According to r2SCAN, FePd6Te (P4/mmm, #123) has a log moment slope with log volume of 0.48 and a hydrostatic bulk modulus of 159 GPa.
According to r2SCAN, Zr2Ni2In (Cmmm) has a states at the Fermi level per eV per atom of its element (Zr 4d) of 0.84, a states at the Fermi level per eV per atom of its element (Ni 3d) of 0.33, a states at the Fermi level per eV per atom of its element (In 5s) of 0.041 and a states at the Fermi level per eV per atom of its element (In 5p) of 0.37.
At the r2SCAN level, Ba5Cu2 (C2/c) shows a states at the Fermi level of 0.97 per eV per atom.
At the r2SCAN+rVV10 level, GeI2TbTm (P3m1, #156) shows a mean electron effective mass of 0.32 m_e.
According to r2SCAN, HfNiSi2 (Immm, #71) has a states at the Fermi level of 0.46 per eV per atom.
At the r2SCAN level, Mo7Ta (Immm, #71) shows a states at Fermi level with spin-orbit coupling of 0.47 per eV per atom.
At the r2SCAN level, AuNbRh2 (Pmmn, #59) shows a wavelength (dip in reflectance) of 540 nm and a reflectance (dip in reflectance) of 57 %.
At the r2SCAN+U shifted to the HSE06 gap level, CoNiO12P4 (C2/c, #15) shows a refractive index at long wavelengths of 1.64, an electronic permittivity of 2.70, a refractive index at 589 nm of 1.66, a birefringence at long wavelengths of 0.024, a birefringence at 589 nm of 0.025 and a Abbe number of 70.
According to r2SCAN, Eu2P3Zn2 (C2/m, #12) has a reflectance (450 nm) of 38 %, a reflectance (550 nm) of 35 %, a reflectance (633 nm) of 33 % and a reflectance (650 nm) of 32 %.
At the r2SCAN level, AgGa2SnSr (Imm2, #44) shows a formation energy of -0.40 eV/atom.
At the r2SCAN level, Al3S5Tl (C2/m, #12) shows a mean electron effective mass of 1.00 m_e.
At the HSE06 level, CuFrS3Y (Cmcm, #63) shows a theoretical band gap of 0.75 eV.
At the r2SCAN+rVV10 level, BiMoTi (Cmcm, #63) shows a site moments (Ti) of 0.16 μB.
At the r2SCAN shifted to the HSE06 gap level, Ag2ErS4Tb (Cmm2, #35) (remark: 4f levels left out) shows a theoretical onset above band gap of 0.55 eV, an onset of direct absorption at 10 per μm of 3.33 eV, a direct absorption at 589 nm of 0.00 per μm and an efficiency of an ideal solar cell 0.5 μm thick by direct absorption of 5.7 %.
At the r2SCAN level, CuIrMg3RhY3 (P-6, #174) shows a bulk modulus of 82 GPa.
According to r2SCAN shifted to the HSE06 gap, K3Pb2RbZn2 (Pm, #6) has a theoretical onset above band gap of 0.35 eV, an onset of direct absorption at 10 per μm of 1.56 eV, a direct absorption at 589 nm of 59 per μm and an efficiency of an ideal solar cell 0.5 μm thick by direct absorption of 10.1 %.